- cubic gallium antimonide [F-43m], pure shear stress on the (111) plane in the [1-10] direction: DFT-r2SCAN shortest Ga–Sb bond length at peak stress among bonds present in the unstrained crystal 2.63 Å, longest Ga-Sb distance at maximum stress among pairs that are neighbours in the undeformed lattice 2.73 Å